Computed values

Formula  Functional  Remark  Result
oP10-CrB4(101) deposited on cubic ZnS(100)  r2SCAN+rVV10 with HSE06 band edges  this method failed a lab check: a barrier's change between two metals on one substrate  ΦBn 2.19 eV; ΦBp 1.21 eV
F-43m CdSe(110) on R-3m RbTmS2(10-14)  r2SCAN+rVV10  -  work of separation 0.523 J m⁻²; smallest cross-interface atomic separation 2.58 Å; interfacial dipole 1.08 eV